DFT results

FeSi-type AuBe, (001)-oriented surface, 4.7 Å thick layer by PBEsol+D3(BJ) (remark: doubtful) → density of states within about 0.2 eV of the Fermi energy 0.271 states/eV per atom
ZrTiN2 (space group R-3m) by PBE → density of states within about 0.2 eV of the Fermi energy 0.408 states/eV per atom
NbS$_2$ (space group P6$_3$mc) by LDA → density of states within about 0.2 eV of the Fermi energy 0.558 states/eV per atom
fcc Li, (001)-oriented surface, 10.8 Å thick layer by WC → density of states within about 0.2 eV of the Fermi energy 0.496 states/eV per atom
full-Heusler VMn$_2$Si, (110)-oriented surface, 4.0 Å thick layer by PBE (remark: doubtful) → density of states within about 0.2 eV of the Fermi energy 0.735 states/eV per atom, spin polarization near the Fermi level -39.19 %, max. atomic spin moment m$_s$ 2.138 μB
La$_2$Ni$_2$I (space group P-6m2), (11-20)-oriented surface, 6.1 Å thick layer by r²SCAN → density of states within about 0.2 eV of the Fermi energy 0.985 states/eV per atom
MoSi2, (001) film, about 8 Å thick, with Ge for the outermost Si by optB86b-vdW → density of states within about 0.2 eV of the Fermi energy 0.555 states/eV per atom
Si2CGe (space group P3m1) by PBEsol → density of states within about 0.2 eV of the Fermi energy 0.253 states/eV per atom, mean Fermi speed 5.425 10⁵ m/s